Simulation summary

bare C54-phase TiSi2(001), reaction HfCl4 → HfCl3* + Cl* at a full inhibitor layer of ethanol (bound by EtOH → C2H5O* + H*; 5.1 per nm²), less one molecule per cell,, 1.57 nm² cell, gas at 10 Pa by transition-state theory on r2SCAN+rVV10 (remark: not checked against measurements; from a constrained structure, not a true saddle; the inhibitors move aside, over an unknown barrier; the slab has a lower form; with estimated vibrations) → log10 of the reverse rate constant in s⁻¹ at 250 °C 11.3, log10 of the gross forward rate per site in s⁻¹ at 250 °C, not corrected for the reverse reaction 4.1
bare Cu(111), reaction C8H17S* → C8H17* + S* at a full inhibitor layer of 1-octanethiol (bound by OctSH → C8H17S* + ½ H2; 6.1 per nm²), 1.48 nm² cell by transition-state theory on r2SCAN+rVV10 (remark: this method missed its lab check on layers' densities and losses; the products may lie far above their lowest places) → log10 of the reverse rate constant in s⁻¹ at 250 °C 12.1
methylated a-SiO2 slab modeling SiOCH, bearing 2.8 Si-CH3 groups and 1.4 OH groups per nm², reaction O-H* + Al(iBu)3 → O-Al(iBu)2* + isobutane (Al(iBu)3 = triisobutylaluminium), 1.45 nm² cell, gas at 10 Pa by transition-state theory on ωB97M-V//r2SCAN+rVV10 (remark: r2SCAN+rVV10 missed its lab check on sticking probabilities; one patch of a glass that a learned potential made; the slab may have a lower form) → log10 of the reverse rate constant in s⁻¹ at 250 °C -5.2, log10 of the reactive uptake coefficient at 250 °C 0.0
amorphous HfO2 with 6.7 OH per nm², reaction Hf(NMe2)4 → HfC8H24N4(H)* (in which the surface's O-H bond parts, with what it took from the surface in brackets; Hf(NMe2)4 = tetrakis(dimethylamido)hafnium) at a full inhibitor layer of aniline (bound by aniline + OH* → C6H6N* + H2O; 4.2 per nm²), 1.19 nm² cell, gas at 10 Pa by transition-state theory on HSE06-D3(BJ)//r2SCAN+rVV10 (remark: not checked against measurements; a product has no bond to the surface, and might desorb; one patch of a glass that a learned potential made; with estimated vibrations) → log10 of the reverse rate constant in s⁻¹ at 250 °C 4.1
amorphous Al2O3 with 7.2 OH per nm², reaction O-H* + Ta(NMe2)5 → O-Ta(NMe2)4* + HNMe2 (Ta(NMe2)5 = pentakis(dimethylamido)tantalum), 1.11 nm² cell, gas at 10 Pa by transition-state theory on rev-vdW-DF2//r2SCAN+rVV10 (remark: this method missed its lab check on sticking probabilities; one patch of a glass that a learned potential made; other bonds change too; the slab has a lower form) → log10 of the reverse rate constant in s⁻¹ at 250 °C 5.4, log10 of the reactive uptake coefficient at 250 °C 0.0
clean TiN(100) surface, reaction [C2H3O2]* + HfCl4 → Cl* + [C2H3O2]HfCl3* at a full inhibitor layer of acetic acid (bound by AcOH → C2H3O2* + ½ H2; 5.6 per nm²), 1.78 nm² cell, gas at 10 Pa by transition-state theory on r2SCAN+rVV10 (remark: not checked against measurements; from a constrained structure, not a true saddle; in the adsorbed product the ligand only bridges to the surface; other bonds change too; with estimated vibrations) → log10 of the reverse rate constant in s⁻¹ at 250 °C -4.8
bare (0001) face of ruthenium, reaction Ru(acac)2(CO)2 → C12H13O6Ru* + H* (by C-H scission; Ru(acac)2(CO)2 = bis(acetylacetonato)dicarbonylruthenium), 1.57 nm² cell, gas at 10 Pa by transition-state theory on rev-vdW-DF2//r2SCAN+rVV10 (remark: this method missed its lab check on sticking probabilities; with estimated vibrations) → log10 of the reverse rate constant in s⁻¹ at 250 °C 3.5, log10 of the reactive uptake coefficient at 250 °C 0.0
bare (110) face of molybdenum, reaction Hf(NMe2)4 → C8H23HfN4* + H* (by C-H scission; Hf(NMe2)4 = tetrakis(dimethylamido)hafnium) at a full inhibitor layer of 3-hexyne (bound by hexyne → C6H9* + ½ H2; 3.3 per nm²), 1.54 nm² cell, gas at 10 Pa by transition-state theory on optB88-vdW//r2SCAN+rVV10 (remark: not checked against measurements; a product has no bond to the surface, and might desorb; with estimated vibrations) → log10 of the reverse rate constant in s⁻¹ at 250 °C -2.5
bare (110) face of tungsten, reaction MoCp2H2 → MoH(C5H5)2* + H* (MoCp2H2 = bis(cyclopentadienyl)dihydridomolybdenum), 1.13 nm² cell, gas at 10 Pa by transition-state theory on rev-vdW-DF2//r2SCAN+rVV10 (remark: this method missed its lab check on sticking probabilities) → log10 of the reverse rate constant in s⁻¹ at 250 °C 8.4, log10 of the reactive uptake coefficient at 250 °C 0.0
a-Si3N4 with 4.3 NH2/nm² and 4.3 NH/nm², reaction C3H8Cl2NSi* + H* → C3H9Cl2NSi at a full inhibitor layer of trichloro(propyl)silane (bound by Si(nPr)Cl3 + H* → SiC3H7Cl2* + HCl; 2.6 per nm²), 1.16 nm² cell by transition-state theory on HSE06-D3(BJ)//r2SCAN+rVV10 (remark: r2SCAN+rVV10 missed its lab check on layers' densities and losses; its edge-sharing tetrahedra may be unusually reactive; one patch of a glass that a learned potential made; other bonds change too; the slab has a lower form) → log10 of the reverse rate constant in s⁻¹ at 250 °C 8.1, Arrhenius desorption energy E_des of the gaseous product, T = 250 °C 0.95 eV, common logarithm of k_des in s⁻¹ for the volatile product at 250 °C 9.1
bare (111) face of platinum, reaction HfCl4 → HfCl3* + Cl* at a full inhibitor layer of butanethiol (bound by BuSH → C4H9S* + ½ H2; 5.4 per nm²), less one molecule per cell,, 1.67 nm² cell, gas at 10 Pa by transition-state theory on optB88-vdW//r2SCAN+rVV10 (remark: not checked against measurements; from a constrained structure, not a true saddle; the inhibitors move aside, over an unknown barrier; the top may be a constrained point on the way into the layer; with estimated vibrations) → log10 of the reverse rate constant in s⁻¹ at 250 °C 12.9, log10 of the gross forward rate per site in s⁻¹ at 250 °C, not corrected for the reverse reaction 4.1
Cu2O(100) model of the Cu native oxide, with 5.6 bridging OH sites per nm², reaction HfCl4 → HfCl3* + Cl* at a full inhibitor layer of (dimethylamino)trimethylsilane (bound by SiMe3(NMe2) + H* → SiC3H9* + C2H7N; 2.8 per nm²), 1.43 nm² cell, gas at 10 Pa by transition-state theory on optB88-vdW//r2SCAN+rVV10 (remark: not checked against measurements; a product has no bond to the surface, and might desorb; a surface atom is drawn up, over an unknown barrier; with estimated vibrations) → log10 of the reverse rate constant in s⁻¹ at 250 °C -7.4
amorphous Ta2O5 film surface with an areal OH density of 4.7/nm², reaction O-H* + MoOF4 → O-MoOF3* + HF, 1.27 nm² cell, gas at 10 Pa by transition-state theory on rev-vdW-DF2//r2SCAN+rVV10 (remark: this method missed its lab check on sticking probabilities; a lower path may exist; a proton moves first, over the path's highest saddle; one patch of a glass that a learned potential made; the slab has a lower form; with estimated vibrations) → log10 of the reverse rate constant in s⁻¹ at 250 °C 6.9, log10 of the reactive uptake coefficient at 250 °C 0.0